Calculated properties

crystal & system & method & remark & result \\
\hline
amorphous Si3N4 surface with 4.3 NH2 nm⁻² and 4.3 NH nm⁻² & HfCl4 adsorbed on a full inhibitor layer of 1,2-ethanedithiol (bound by ethanedithiol + NH2* → C2H5S2* + NH3; 3.4 per nm²), less one molecule per cell,, surface cell area 1.16 nm² & r²SCAN+rVV10 & one patch of a glass that a learned potential made; the reference layer relaxed to a lower form; the slab has a lower form & shortest distance from the molecule's Cl to the surface's H 2.25 Å; shortest distance from the molecule's Hf to an inhibitor's S 2.71 Å; shortest distance from the molecule's Hf to the surface's N 2.38 Å; height of the precursor's Hf above the undisturbed layer's top heavy atom -1.4 Å; net Bader charge of the adsorbed molecule -0.16 e \\
a-Al2O3 slab with 7.2 surface OH per nm² & MoO2Cl2 adsorbed on a full inhibitor layer of iodoethane (bound by EtI + H* → C2H5* + HI; 4.5 per nm²), surface cell area 1.11 nm² & r²SCAN+rVV10 & one patch of a glass that a learned potential made; the slab has a lower form & shortest distance from the molecule's Cl to the surface's H 2.06 Å; shortest distance from the molecule's Mo to the surface's O 2.04 Å; height of the precursor's Mo above the undisturbed layer's top heavy atom -1.2 Å; net Bader charge of the adsorbed molecule -0.21 e \\
amorphous SiO2 with 4.1 OH per nm² & HfCl4 adsorbed on a full inhibitor layer of (3-aminopropyl)triethoxysilane (bound by APTES + H* → SiC7H18NO2* + C2H6O; 1.4 per nm²), less one molecule per cell,, 1.45 nm² cell & r²SCAN+rVV10 & one patch of a glass that a learned potential made; the slab has a lower form & shortest distance from the molecule's Cl to the surface's H 2.13 Å; shortest distance from the molecule's Hf to the surface's O 2.31 Å; shortest distance from the molecule's Hf to an inhibitor's N 2.36 Å; height of the precursor's Hf above the undisturbed layer's top heavy atom -1.7 Å; net Bader charge of the adsorbed molecule -0.09 e \\
a-HfO2 slab with 6.7 surface OH per nm² & dichlorobis(cyclopentadienyl)hafnium adsorbed on a full inhibitor layer of (dimethylamino)trimethylsilane (bound by SiMe3(NMe2) + H* → SiC3H9* + C2H7N; 2.5 per nm²), less one molecule per cell,, surface cell area 1.19 nm² & r²SCAN+rVV10 & one patch of a glass that a learned potential made & shortest distance from the molecule's Cl to the surface's H 2.44 Å; height of the precursor's Hf above the undisturbed layer's top heavy atom -0.7 Å; net Bader charge of the adsorbed molecule 0.01 e \\